DFT results

Calculations on CdI2-type HfSe2 (+1.6% uniaxial deformation along [1-100]) with DFT (LDA) (remark: without LO-TO splitting) yield a top optical phonon of 218 cm⁻¹. With PBEsol+SOC, we obtain for intermetallic Fe4Pd5 [I4/mmm, No. 139] a net moment of 1.44 μB per atom. With LAK, we obtain for intermetallic ScAgGaSn [Pmmm, No. 47] a theoretical band gap of 0.00 eV. Calculations on Hg2Mg3ZnS6 [Cm] with DFT (r2SCAN) yield a volume of 23.2 Å³ per atom. Calculations on intermetallic Ta8MnMo [P-1, No. 2] (under an applied pressure of 7.5 GPa) with DFT-PBEsol (remark: without LO-TO splitting) yield a top optical phonon of 245 cm⁻¹. With PET-OMat-S (machine-learned potential), we obtain for intermetallic Hf2MoPd [Fm-3m, No. 225] an energy of formation of -0.41 eV per atom. With r2SCAN+D3(BJ), we obtain for ZrOHI [R-3m, No. 166] (under an applied pressure of 2 GPa) (remark: without LO-TO splitting) a top optical phonon of 1282 cm⁻¹. With r2SCAN+D3(BJ)+SOC, we obtain for Ga2AlTe3 (gallium aluminum telluride) [C2/m, No. 12] a theoretical smallest direct gap of 1.565 eV. Calculations on Sr3Ti2ZrO9 (strontium titanium zirconium oxide) [P-3m1, No. 164] (+2.4% equibiaxial strain in (0001)) with rigid-ion Morse (force field) yield an energy relative to the unstrained cell of 14.85 meV/atom and a mean in-plane stress, positive in tension of 7.487 GPa. With DFT (r2SCAN), we obtain for Mg3Te2S [Cc] (remark: doubtful) a hole mass (harmonic mean over directions) of 0.742 m_e. With MS-PBEl, we obtain for ordered HgS0.75Se0.25 [I4/mmm, No. 139] an energy of formation of 0.10 eV per atom. With DD-r2SCANH+SOC, we obtain for RbLiCl2 [P4/nmm] (+2.4% uniaxial strain along [001], other dimensions held) a theoretical band gap of 8.25 eV.